Computed values

Si dangling bond backed by two C and one N near the nitrided SiO2/4H-SiC(11-20) interface, 0.6 Å into the 4H-SiC from interface 2, total charge 0, reaction: Si-H + H′2 → Si-H′ + HH′ by RPBE + transition-state theory with a kT/h prefactor (remark: one path at one site in one model; the same calculation in HSE06 missed its lab check) → log10 of the zero-point-corrected forward rate per second (at 125 °C) -11.1, log10 of the zero-point-corrected forward rate per second (at 400 °C) -1.1, log10 of the zero-point-corrected reverse rate per second (at 125 °C) -20.2, log10 of the zero-point-corrected reverse rate per second (at 400 °C) -6.5
unsaturated bond on a Si atom bonded to three other Si atoms, close to the interface of SiO2 on Si(001), 0.7 Å into the Si from interface 2, total charge +1, reaction: Si-H + H in a bond of the channel → bare Si + H2 by HSE06 + transition-state theory with a kT/h prefactor (remark: one path at one site in one model; an end point may not be fully relaxed; the reactants have a lower arrangement; this method missed its lab check) → log10 of the zero-point-corrected forward rate per second (at 125 °C) 5.3, log10 of the zero-point-corrected forward rate per second (at 400 °C) 8.7